Computed values

With r²SCAN, we obtain for Sr$_2$Y$_2$Ge$_2$O in I4/mmm, no. 139 a shear modulus of 44.1 GPa, a Young's modulus of 106 GPa, a Poisson ratio of 0.20, a density of 4.79 g/cm³, a hydrostatic bulk modulus of 58.5 GPa and a universal anisotropy index of 0.32.
Calculations on wilkmanite (Ni3Se4) in C2/m with r²SCAN yield a shear modulus of 37.1 GPa, a Young's modulus of 96.6 GPa, a Poisson ratio of 0.30, a density of 6.87 g/cm³, a hydrostatic bulk modulus of 79.6 GPa and a universal anisotropy index of 0.30. Measurements on it find a density of 6.96 g/cm³ (wilkmanite, X-ray density).
Calculations on InSb$_2$Se in P2$_1$/m, no. 11 with r2SCAN+rVV10 yield a shear modulus of 17.9 GPa, a Young's modulus of 45.3 GPa, a Poisson ratio of 0.27, a density of 6.36 g/cm³, a hydrostatic bulk modulus of 27.6 GPa and a universal anisotropy index of 2.8.
With r²SCAN, we obtain for SrYPt$_4$Si$_4$ in P4mm, no. 99 a shear modulus of 44.8 GPa, a Young's modulus of 122 GPa, a Poisson ratio of 0.36, a density of 10 g/cm³, a hydrostatic bulk modulus of 142 GPa and a universal anisotropy index of 2.0.